First-principles data

According to r2SCAN on HSE06 geometries, a Si_Al-Cl_O pair in alpha-Al2O3 (charge -1, spin 1/2, about C1 symmetry, nucleus: O with 1 Si at 1.87 Å and 3 Al at 1.88 to 1.95 Å, 1.87 Å from the atom with the most spin) (remark: in a test radical the isotropic part was over 25% off the all-electron value) has an isotropic hyperfine parameter a for ¹⁷O of -30.2 MHz and an axial component of the ¹⁷O hyperfine tensor, (A∥ − A_iso)/2 of -6.50 MHz.
At the PBEsol on HSE06 geometries level, a La_Zr-Al_Zr pair in ordered Hf0.5Zr0.5O2 (Pc, monoclinic) (polar orthorhombic phase, Hf and Zr in alternate (001) planes, charge -1, spin 1/2, about C1 symmetry, nucleus: Hf with 7 O at 2.05 to 2.21 Å, 2.21 Å from the atom with the most spin) (remark: this charge is never the stable one; the isotropic part lacks core polarization) shows a ¹⁷⁷Hf isotropic hyperfine parameter a_iso of -17.4 MHz and a dipolar ¹⁷⁷Hf hyperfine coupling constant T (A∥ = a_iso + 2T) of -0.52 MHz.
According to HSE06 ΔSCF on r2SCAN geometries, an O atom (of a hydroxyl; neighbours Zn at 2.01 Å (which has 4 O), In at 2.21 Å (5 O), Zn at 2.23 Å (4 O); H at 0.971 Å; 0.97 Å from the defect) at interstitial H (charge +1; as a hydroxyl; nearest metals Zn at 2.4 Å, In at 2.5 Å, Zn at 2.6 Å, Ga at 2.8 Å and Zn at 3.5 Å) in amorphous In-Ga-Zn oxide (In:Ga:Zn = 1:3:2) (remark: a learned potential made the glass; without the cell's charged background, about 0.2 eV higher per unit of positive charge) has a ΔEB(O 1s) with respect to the pristine-film O average of 1.49 eV.
According to DFT (r2SCAN), W dissolved interstitially in amorphous silicon nitride SiN:H with 20% H (total cell charge +3, mean over cells of the lowest-energy site) (remark: this method missed its lab check; the glass is a bond-switching model) has a nearest-neighbour distance from W of 1.85 angstrom.